Simulation summary

otherwise H-terminated Si(001)-(2×1), reaction Si3H8(g) → Si3H7* + H* (dissociative adsorption) at the two atoms of one dimer (bare Si and bare Si), 2.36 nm² cell; transition-state theory on HSE06-D3(BJ)//r2SCAN+rVV10 with a ωB97M-V cluster correction (remark: r2SCAN+rVV10 missed its lab check on barriers); log10 reaction rate (s⁻¹ per free site, from the gas, 1 Torr, 400 °C): 3.6; log10 reaction rate (s⁻¹ per free site, from the gas, 1 Torr, 600 °C): 2.8; log10 reaction rate (s⁻¹ per free site, from the gas, 1 Torr, 800 °C): 2.4; log10 reaction rate (s⁻¹ per free site, from the gas, 1 Torr, 1000 °C): 2.1; base-10 logarithm of the forward reaction rate constant (s⁻¹) from the adsorbed complex at 400 °C: 10.8; base-10 logarithm of the forward reaction rate constant (s⁻¹) from the adsorbed complex at 600 °C: 11.1
Si(001)-(2×1)-Cl surface, reaction Si2H6(g) + Cl* → SiH3* + SiH3Cl(g) (exchange with a surface group; the two bonds swap partners) at a surface Ge atom next to Si, 2.36 nm² cell; ωB97M-V//r2SCAN+rVV10 (remark: not checked against measurements); energy barrier measured from the adsorbed state: 2.19 eV; ΔETS with reactants at infinite separation as reference: 1.91 eV; energy barrier of the reverse surface reaction, from adsorbed products: 2.75 eV
RuCpEt(CO)2 adsorbed on TiN(111), with a full layer of O in the places of the next N, coverage 1.08 per nm², intact; vdW-DF2 (remark: not checked against measurements; an idealized termination); adsorption energy, negative when adsorption is favourable: -0.60 eV
model SiOCH: methylated a-SiO2, 2.8 Si-CH3 nm⁻², 1.4 OH nm⁻², (benzene)(1,3-cyclohexadiene)ruthenium adsorbed on a full inhibitor layer of bis(dimethylamino)dimethylsilane (bound by SiMe2(NMe2)2 + H* → SiC4H12N* + C2H7N; 0.7 per nm²), 1.45 nm² cell, gas at 10 Pa; transition-state theory on r2SCAN+rVV10 (remark: not checked against measurements; one patch of a glass that a learned potential made; the slab may have a lower form; with estimated vibrations); log10 of the fractional coverage of physisorbed or chemisorbed intact molecules in equilibrium with the gas at 250 °C, not counting reactions: -8.4